Simulation summary

## polar orthorhombic (Pca21) ZrO2 with S on 3.12% of the anion sites, no applied stress or strain, modeled with a Zr32O62S2 cell
r2SCAN+rVV10 results
volumetric mass density: 5.993 g/cm³
effective polar-mode frequency: 298 1/cm

## tetragonal P42/nmc ZrO2 with Ba substituting 3.12% of the cation sites and charge-compensating vacancies on 1.56% of the O sites, Zr31BaO63 SQS supercell, one configuration, matched to the polar phase's (111) plane at +1% biaxial strain, own lowest-energy orientation
r2SCAN+rVV10 results
remark: the tetragonal cell is distorted, and is tetragonal only on average
volumetric mass density: 6.015 g/cm³
effective polar-mode frequency: 255 1/cm

## solid In(C5H15N2Si)3 (C5H15N2Si has SMILES CN(C)[N-][Si](C)(C)C), P-1 molecular crystal with 4 formula units in the primitive unit cell
rev-vdW-DF2 results
mass per unit volume: 1.266 g/cm³

## solid Ga(dmae)2Cl, molecular crystal, space group Pna21, 4 formula units per primitive cell, an ordered model of a disordered crystal
rev-vdW-DF2 results
mass per unit volume: 1.542 g/cm³
minimum lattice parameter, min(a, b, c): 9.285 Å
length of the second-longest crystallographic axis: 10.631 Å
largest unit cell dimension: 12.285 Å
frequency of the lowest optical mode at the Γ point: 25 1/cm

## Al-Ta co-doped m-ZrO2 (P21/c), 12.5 cat% Al and 12.5 cat% Ta, fully relaxed, single Zr24Al4Ta4O64 SQS
r2SCAN+rVV10 results
volumetric mass density: 6.192 g/cm³
effective polar-mode frequency: 343 1/cm

## Hf(C5H5)3 in solid form, P63/m molecular crystal with 2 formula units in the primitive unit cell
rev-vdW-DF2 results
mass per unit volume: 2.265 g/cm³
lattice constant a: 7.904 Å
lattice constant c: 10.132 Å

## VSi2 (P6222), randomly placed Si atoms on V sites, 5.8 per 100 lattice sites, or 17% of the V sites
DFT (PBEsol) results
crystallographic density D_x: 4.49 g/cm³
relative volume difference from the pristine crystal with the same number of sites (uncertain by 0.5 percentage points or more): 1.9 %

## charge-compensated Al/Si co-doped polar orthorhombic HfO2 (Pca2_1) with Al on 6.25% and Si on 3.12% of cation sites and vacancies on 1.56% of O sites, fully relaxed, single Hf29Al2SiO63 SQS
r2SCAN+rVV10 results
volumetric mass density: 9.960 g/cm³
effective polar-mode frequency: 271 1/cm

## HfO2 with the tetragonal P42/nmc structure, lattice-matched to the polar phase's (011) plane under -3% biaxial strain, in its own preferred orientation by energy
r2SCAN+rVV10 results
remark: the tetragonal cell is distorted, and is tetragonal only on average
volumetric mass density: 10.133 g/cm³
effective polar-mode frequency: 333 1/cm

## magnesium-doped HfO2, monoclinic P21/c polymorph, 6.25% cation-site substitution, 3.12% of O sites vacant as compensation, Hf30Mg2O62 SQS supercell, one configuration, matched to the polar phase's (001) plane at +2% biaxial strain, own lowest-energy orientation
r2SCAN+rVV10 results
volumetric mass density: 9.691 g/cm³
effective polar-mode frequency: 345 1/cm

## (Ca, Si)-codoped w-GaN with Ca on 25% and Si on 25% of cation sites, fully relaxed, single Ga24Ca12Si12N48 SQS
r2SCAN+rVV10 results
volumetric mass density: 4.545 g/cm³
effective polar phonon frequency normal to the c axis: 498 1/cm
effective polar phonon frequency parallel to c: 475 1/cm

## solid Ru(C5Me5)(C5H7N2) (C5H7N2 has SMILES Cc1cc(C)[n-]n1), crystal type: molecular, space group: P212121, formula units per primitive cell: 4
rev-vdW-DF2 results
mass per unit volume: 1.568 g/cm³
minimum lattice parameter, min(a, b, c): 10.665 Å
length of the second-longest crystallographic axis: 10.807 Å
largest unit cell dimension: 12.183 Å
frequency of the lowest optical mode at the Γ point: 27 1/cm

## substoichiometric polar Pca2_1 ZrO2 with uncompensated oxygen vacancies occupying 1.56% of the O sublattice, (111)-oriented film, +2% biaxial strain, Zr32O63 supercell
r2SCAN+rVV10 results
volumetric mass density: 5.886 g/cm³
effective polar-mode frequency: 287 1/cm

## tetragonal (P42/nmc) ZrO2 with Y on 6.25% of the cation sites and compensating vacancies on 1.56% of the O sites, clamped to the polar phase's (111) plane at +3% biaxial strain, in its own lowest orientation, one quasi-random Zr30Y2O63 cell
r2SCAN+rVV10 results
remark: the tetragonal cell is distorted, and is tetragonal only on average
volumetric mass density: 5.837 g/cm³
effective polar-mode frequency: 212 1/cm

## wurtzite Zn0.67Mg0.33O doped with Ge (2.08% of cation sites), charge-compensated by cation vacancies (2.08% of cation sites), fully relaxed, single Zn30Mg16GeO48 SQS
r2SCAN+rVV10 results
volumetric mass density: 4.704 g/cm³
effective polar phonon frequency normal to the c axis: 430 1/cm
effective polar phonon frequency parallel to c: 390 1/cm

## (Zn, Zr)-codoped w-GaN with Zn on 25% and Zr on 25% of cation sites, fully relaxed, single Ga24Zn12Zr12N48 SQS
r2SCAN+rVV10 results
volumetric mass density: 5.899 g/cm³
effective polar phonon frequency normal to the c axis: 505 1/cm
effective polar phonon frequency parallel to c: 346 1/cm

## solid Sn4(C5H2F6O4)2 (C5H2F6O4 has SMILES [O-]C([O-])(CC([O-])([O-])C(F)(F)F)C(F)(F)F), molecular crystal, space group I41/a, 2 formula units per primitive cell
rev-vdW-DF2 results
mass per unit volume: 3.083 g/cm³
lattice constant a: 14.610 Å
lattice constant c: 9.639 Å

## barium-doped HfO2, monoclinic P21/c polymorph, 3.12% cation-site substitution, 1.56% of O sites vacant as compensation, Hf31BaO63 SQS supercell, one configuration, matched to the polar phase's (001) plane at -1% biaxial strain, own lowest-energy orientation
r2SCAN+rVV10 results
volumetric mass density: 10.235 g/cm³
effective polar-mode frequency: 348 1/cm

## solid Ti(C15H27Si)2 (C15H27Si has SMILES Cc1c(C)c([Si](C)(C)C(C)(C)C)[c-](C)c1C), molecular solid with P21/c symmetry, 2-formula-unit primitive cell, idealized ordered version of a disordered crystal
rev-vdW-DF2 results
mass per unit volume: 1.135 g/cm³
unique-axis lattice constant: 8.408 Å

## W (Im-3m), randomly distributed O interstitials, c = 3.0/100 per lattice site
DFT (PBEsol) results
crystallographic density D_x: 19.4 g/cm³
relative volume difference from the pristine crystal with the same number of sites (uncertain by 0.5 percentage points or more): 1.8 %

## GaN (wurtzite), (0001) film, biaxial in-plane strain of -2%
r2SCAN+rVV10 results
volumetric mass density: 6.341 g/cm³
effective polar phonon frequency normal to the c axis: 585 1/cm
effective polar phonon frequency parallel to c: 557 1/cm

## m-ZrO2 (P21/c), lattice-matched to the polar phase's (101) plane under -2% biaxial strain, in its own preferred orientation by energy
r2SCAN+rVV10 results
remark: the monoclinic phase is strongly distorted
volumetric mass density: 5.810 g/cm³
effective polar-mode frequency: 284 1/cm

## Al8Mo3 (C2/m), random distribution of Mo on the Al sublattice, 8% of Al sites, equivalent to 6.1 per 100 total lattice sites
DFT (PBEsol) results
crystallographic density D_x: 5.56 g/cm³
relative volume difference from the pristine crystal with the same number of sites (uncertain by 0.5 percentage points or more): 0.7 %

## tetragonal (P42/nmc) ZrO2 with Mg on 3.12% of the cation sites and Mo on 3.12% of the cation sites, stress-free, one quasi-random Zr30MgMoO64 cell
r2SCAN+rVV10 results
volumetric mass density: 6.002 g/cm³
effective polar-mode frequency: 220 1/cm

## monoclinic P21/c Hf0.5Zr0.5O2 doped with 6.25% Ti on the cation sites, Hf15Zr15Ti2O64 SQS supercell, one configuration, matched to the polar phase's (001) plane at -3% biaxial strain, own lowest-energy orientation
r2SCAN+rVV10 results
volumetric mass density: 8.128 g/cm³
effective polar-mode frequency: 367 1/cm

## tetragonal Hf0.5Zr0.5O2 (P42/nmc) whose cation sites are 12.5% Al and 6.25% Si and whose O sites are 3.12% vacant for charge compensation, fully relaxed, single Hf13Zr13Al4Si2O62 SQS
r2SCAN+rVV10 results
remark: the tetragonal cell is distorted, and is tetragonal only on average
volumetric mass density: 7.390 g/cm³
effective polar-mode frequency: 271 1/cm

## AlRh (Pm-3m), random distribution of Ru on the Rh sublattice, 12% of Rh sites, equivalent to 6.1 per 100 total lattice sites
DFT (PBEsol) results
crystallographic density D_x: 8.20 g/cm³
relative volume difference from the pristine crystal with the same number of sites (uncertain by 0.5 percentage points or more): 0.1 %

## (Ga, Ta)-codoped t-Hf0.5Zr0.5O2 (P42/nmc) with dopants on 6.25% and 6.25% of cation sites, respectively, fully relaxed, single Hf14Zr14Ga2Ta2O64 SQS
r2SCAN+rVV10 results
remark: the tetragonal cell is distorted, and is tetragonal only on average
volumetric mass density: 8.264 g/cm³

## solid Ga(C3H9OP)Cl3 (C3H9OP has SMILES CP(C)(C)=O), molecular crystal, space group Cc, 2 formula units per primitive cell
rev-vdW-DF2 results
mass per unit volume: 1.807 g/cm³
unique-axis lattice constant: 10.175 Å
frequency of the lowest optical mode at the Γ point: 23 1/cm

## tetragonal HfO2 (P42/nmc) containing 12.5 at.% Ce (cation basis) aggregated on adjacent cation sites, no applied stress or strain, modeled with a Hf28Ce4O64 cell
r2SCAN+rVV10 results
remark: the tetragonal cell is distorted, and is tetragonal only on average
volumetric mass density: 10.021 g/cm³

## tetragonal P42/nmc HfO2 with Ca substituting 3.12% of the cation sites and charge-compensating vacancies on 1.56% of the O sites, Hf31CaO63 SQS supercell, one configuration, matched to the polar phase's (111) plane at -1% biaxial strain, own lowest-energy orientation
r2SCAN+rVV10 results
remark: the tetragonal cell is distorted, and is tetragonal only on average
volumetric mass density: 10.331 g/cm³
effective polar-mode frequency: 239 1/cm

## (Mg, Zr)-codoped w-AlN with Mg on 25% and Zr on 25% of cation sites, fully relaxed, single Al24Mg12Zr12N48 SQS
r2SCAN+rVV10 results
volumetric mass density: 3.896 g/cm³
effective polar phonon frequency normal to the c axis: 575 1/cm
effective polar phonon frequency parallel to c: 420 1/cm